DFT results

Q: What does HSE06 give for Ba₂SrAu [No. 123]?
A: The elastic constant C13 is 8.40 GPa, the elastic constant C33 is 31.04 GPa, the elastic constant C44 is 7.58 GPa, the Poisson's ratio (Hill average) is 0.272, the longitudinal speed of sound in a polycrystal is 2.373 km/s and the transverse speed of sound in a polycrystal is 1.328 km/s.

Task: estimate the PBEsol result for VCr₂ [No. 139].
Answer: elastic constant C13 148.4 GPa, elastic constant C33 466.9 GPa, elastic constant C44 87.86 GPa, Poisson's ratio (Hill average) 0.309, longitudinal speed of sound in a polycrystal 7.427 km/s and transverse speed of sound in a polycrystal 3.904 km/s

Task: estimate the PBEsol result for ordered BaTe₀.₂₅Se₀.₇₅ [No. 166].
Answer: elastic constant C13 28.51 GPa, elastic constant C33 56.83 GPa, elastic constant C44 30.32 GPa, Poisson's ratio (Hill average) 0.263, longitudinal speed of sound in a polycrystal 3.585 km/s and transverse speed of sound in a polycrystal 2.034 km/s

Q: What does LDA give for BiTeF [No. 186]?
A: The elastic constant C13 is 24.78 GPa, the elastic constant C33 is 45.84 GPa, the elastic constant C44 is 1.66 GPa and the Poisson's ratio (Hill average) is 0.398.

Q: What does PBEsol give for CdInAlSe4 [I-4]?
A: The elastic constant C13 is 27.97 GPa, the elastic constant C33 is 44.36 GPa, the elastic constant C44 is 25.80 GPa, the Poisson's ratio (Hill average) is 0.281, the longitudinal speed of sound in a polycrystal is 3.295 km/s and the transverse speed of sound in a polycrystal is 1.818 km/s.

Task: estimate the PBEsol result for HfPtPdCu [No. 119].
Answer: elastic constant C13 167.0 GPa, elastic constant C33 302.8 GPa, elastic constant C44 97.51 GPa, Drude plasma energy (mean over directions) 4.734 eV, Drude plasma energy (in the basal plane) 4.183 eV and Drude plasma energy (along c) 5.678 eV

Task: estimate the PBEsol result for Ti₂ZnGa [No. 139].
Answer: elastic constant C13 111.8 GPa, elastic constant C33 168.8 GPa, elastic constant C44 116.8 GPa, Drude plasma energy (mean over directions) 4.010 eV, Drude plasma energy (in the basal plane) 4.455 eV and Drude plasma energy (along c) 2.925 eV

Task: estimate the PBEsol result for CaZnOTe [No. 186].
Answer: elastic constant C13 29.56 GPa, elastic constant C33 78.62 GPa, elastic constant C44 21.82 GPa, Poisson's ratio (Hill average) 0.291, longitudinal speed of sound in a polycrystal 4.279 km/s and transverse speed of sound in a polycrystal 2.325 km/s

Task: estimate the PBEsol result for MgZn4S5 [I-4].
Answer: elastic constant C13 62.00 GPa, elastic constant C33 98.26 GPa, elastic constant C44 41.89 GPa, Poisson's ratio (Hill average) 0.322, longitudinal speed of sound in a polycrystal 5.520 km/s and transverse speed of sound in a polycrystal 2.826 km/s

Task: estimate the PBEsol result for Al₅NP₄ [No. 160].
Answer: elastic constant C13 55.30 GPa, elastic constant C33 201.3 GPa, elastic constant C44 39.98 GPa, Poisson's ratio (Hill average) 0.307, Vickers hardness (empirical estimate) 6.351 GPa and longitudinal speed of sound in a polycrystal 7.819 km/s

Q: What does PBEsol give for Ba₂MgCl₆ [No. 189]?
A: The elastic constant C13 is 29.69 GPa, the elastic constant C33 is 67.42 GPa, the elastic constant C44 is 7.12 GPa, the Poisson's ratio (Hill average) is 0.372, the longitudinal speed of sound in a polycrystal is 3.885 km/s and the transverse speed of sound in a polycrystal is 1.756 km/s.

Q: What does PBEsol give for AlGeP [No. 156]?
A: The elastic constant C13 is 38.87 GPa, the elastic constant C33 is 161.0 GPa, the elastic constant C44 is 40.58 GPa, the Poisson's ratio (Hill average) is 0.254, the Vickers hardness (empirical estimate) is 7.082 GPa and the longitudinal speed of sound in a polycrystal is 6.475 km/s.